Calculated properties

We ran r2SCAN ΔSCF on an In atom (neighbours O at 2.07, 2.08 and 2.12 Å; H at 1.76 Å; nearest metal Ga at 3.28 Å; 1.76 Å from the defect) at an O vacancy holding two H (charge +2; as one H on metal and a hydroxyl; the missing O was bonded to 2 In and 1 Ga; nearest metals In at 2.1 Å, In at 2.4 Å, Ga at 2.4 Å, Ga at 3.2 Å and Zn at 3.5 Å) in amorphous phase of In-Ga-Zn-O with 3:1:2 cation stoichiometry (remark: not checked against measurements; a learned potential made the glass; without the cell's charged background, about 0.2 eV higher per unit of positive charge) and found that its core-level In 3d binding-energy shift (relative to its element's mean in the defect-free film) is 0.46 eV.
We ran r2SCAN ΔSCF on an In atom (neighbours O at 2.06, 2.09, 2.28, 2.37 and 2.39 Å; H at 1.91 Å; nearest metal Zn at 3.15 Å; 1.91 Å from the defect) at an O vacancy holding one H (charge +1; as H on metal; the missing O was bonded to 2 In and 1 Zn; nearest metals In at 2.1 Å, In at 2.1 Å, Zn at 2.7 Å, Zn at 3.6 Å and Zn at 3.6 Å) in low-density amorphous structure of InGaZnO₄ at 5.53 grams per cubic centimetre (remark: not checked against measurements; a learned potential made the glass; without the cell's charged background, about 0.2 eV higher per unit of positive charge) and found that its core-level In 3d binding-energy shift (relative to its element's mean in the defect-free film) is 0.18 eV.